Computed values

crystal & case & functional & remark & pre-reactive complex energy relative to the separated reactants (free molecule and empty glass) [eV] \\
\hline
H-containing amorphous SiBCN (8 at.% H, simulated as Si$_{28}$B$_{24}$N$_{54}$C$_{8}$H$_{10}$) & reaction Si-N + H2O → Si-OH + H-N of one molecule with one Si-N bond, single representative site, Si-N length 1.71 Å, attacked Si coordination 3 N + 1 C, leaving N coordination 1 H + 2 Si, angles at N of 114 and 128 deg to the bond & r2SCAN on r2SCAN+rVV10 geometries & not checked against measurements; the glass is a bond-switching model; this glass's gap and easiest reactions may be those of defects & -0.47 \\
phosphosilicate glass (PSG) with P:Si = 1:8 (Si$_{32}$P$_{4}$O$_{74}$ model) & reaction Si-O + H2 → Si-H + H-O of one molecule with one Si-O bond, attack on Si bonded to 4 O, cleaving one typical 1.62 Å bond to O that bridges 2 Si at 137° & r2SCAN+rVV10 & not checked against measurements; the glass is a bond-switching model & 0.04 \\
amorphous Si$_{36}$N$_{22}$C$_{28}$H$_{54}$ (SiCN:H, [H] = 39 at.%) & reaction Si-CH3 + CH3OH → Si-OCH3 + CH4 of one molecule with one Si-CH3 bond, one bond selected for low E$_{TS}$, r = 1.87 Å, θ(Si–C–X) = 109°/110°/114°, nearest neighbors of attacked Si: 2 N and 2 C, of leaving C: 3 H and 1 Si & PBE0-D3(BJ) on r2SCAN+rVV10 geometries & not checked against measurements; the glass is a bond-switching model & -0.40 \\
Si$_{2}$N$_{2}$O in non-crystalline form & reaction Si-O + H2 → Si-H + H-O of one molecule with one Si-O bond, site selected as typical, Si–O distance 1.64 Å, first shell of 1 O and 3 N for the attacked Si and 2 Si for the leaving O, Si–O–Si = 157° & rev-vdW-DF2 on r2SCAN+rVV10 geometries & not checked against measurements; a learned potential made the glass & 0.10 \\
compacted SiO$_{2}$ glass & reaction Si-O + H2O → Si-OH + H-O of one molecule with one Si-O bond, for one 1.62 Å Si–O bond chosen for its low-energy transition state, attacked Si coordinated by 4 O, leaving O by 2 Si, Si–O–Si angle 138° & PBE0-D3(BJ) on r2SCAN+rVV10 geometries & not checked against measurements; the glass is a bond-switching model & -0.44 \\
H-containing amorphous SiOCN (11 at.% H, simulated as Si$_{40}$O$_{40}$N$_{18}$C$_{10}$H$_{14}$) & reaction Si-O + HF → Si-F + H-O of one molecule with one Si-O bond, site selected as typical, Si–O distance 1.62 Å, first shell of 3 O and 1 N for the attacked Si and 2 Si for the leaving O, Si–O–Si = 120° & rev-vdW-DF2 on r2SCAN+rVV10 geometries & not checked against measurements; the glass is a bond-switching model & -0.44 \\
Hf$_{2}$Si$_{2}$O$_{5}$N$_{2}$ in non-crystalline form & reaction Hf-N + H2O → Hf-OH + H-N of one molecule with one Hf-N bond, one typical site, bond length 2.08 Å, attacked Hf bound to 5 O and 2 N, leaving N bound to 1 Si and 2 Hf with angles of 106° and 122° to that bond & r2SCAN on r2SCAN+rVV10 geometries & not checked against measurements; a learned potential made the glass; other bonds change too; the search is unsure in glasses with a metal & -0.60 \\
Al$_{2}$O$_{3}$ in non-crystalline form & reaction Al-O + CH3OH → Al-OCH3 + H-O of one molecule with one Al-O bond, for a single typical 1.81 Å bond, target Al 4-fold coordinated by O, leaving O 4-fold by Al at 105°, 106° and 109° to the bond & PBE0-D3(BJ) on r2SCAN+rVV10 geometries & not checked against measurements; a learned potential made the glass; other bonds change too; the search is unsure in glasses with a metal; includes a lasting rearrangement of the glass & 3.54 \\